Computed values

We ran DFT (r2SCAN) on the (10-1) surface plane of Ge2TeS (P21/m, #11) (Te-terminated, with Ge beneath) and found that its mean tensile surface stress (τ_11 + τ_22)/2 is 0.3 N/m.

When the (001) surface plane of Ni3K2S4 (Fddd, #70) (K-terminated, with 2 S beneath) is calculated with DFT (r2SCAN), the mean tensile surface stress (τ_11 + τ_22)/2 is 0.2 N/m.

We ran DFT (r2SCAN) on the (001) surface plane of AgDySe2 (P212121, #19) (Se-terminated, with DyAg, Se and Se beneath) (remark: 4f levels left out) and found that its mean tensile surface stress (τ_11 + τ_22)/2 is 0.3 N/m.

When the (100) surface plane of Th2Ge (I4/mcm, #140) (Th-terminated, with Ge beneath) is calculated with DFT (r2SCAN), the mean tensile surface stress (τ_11 + τ_22)/2 is 0.7 N/m.